Simulation summary

V₃SiC₂ [P6₃/mmc] by r²SCAN -> r2SCAN square-wire resistivity ρ (w = 8 nm, T = 300 K, any SOC correction included) 39.0 μΩ·cm, r2SCAN Drude scattering time τ of electrons at 300 K, including any SOC correction 6.5 fs, phonon contribution to the resistivity at 77 K from Ziman's formula with the r2SCAN functional and any spin-orbit coupling (SOC) correction 3.46 μΩ·cm, r2SCAN plasma energy including any spin-orbit correction 4.31 eV, phonon-limited TCR at 300 K (r2SCAN, including any SOC correction) 0.436 % per K, ratio of worst-direction to best-direction resistivity in r2SCAN, after any SOC correction 3.26